BaYSe$_2$Cl in P4/mmm, tetragonal was studied in PBEsol, where its hole mass (harmonic mean over directions) equals 0.457 m_e, its shear modulus (Hill average) equals 24.43 GPa, its Young's modulus (Hill average) equals 62.98 GPa, its elastic constant C11 equals 109.5 GPa and its elastic constant C12 equals 24.65 GPa. Within PET-OMat-S (machine-learned potential), Au$_4$CuBi$_4$ in I$\bar{4}$2m, tetragonal is found to have a volume of 24.7 Å³ per atom. CsMgZn3As3 in Pmm2 was studied in PET-MAD-S 1.6 (machine-learned potential), where its bulk modulus equals 35 GPa. In5As4Sb in R-3m was studied in r2SCAN, where its density of states within about 0.2 eV of the Fermi level equals 0.476 states/eV per atom. Within r2SCAN, Y3NbO7 in Cmcm is found to have a hole mass (harmonic mean over directions) of 2.022 m_e. Ti$_3$TaMn$_4$ in C2/m, monoclinic was studied in vdW-DF3-opt1, where its density of states within about 0.4 eV of the Fermi level equals 1.078 states/eV per atom. Within r2SCAN, CoNi$_2$InSb in P3m1, trigonal (lattice parameters set to PdNi$_2$InSb values) is found to have a bulk modulus of 98 GPa. Within r2SCAN, CsRb2Ag3As2 in R-3m (-1.5% biaxial strain in the (0001) plane) is found to have a mean electron mass of 0.30 electron masses.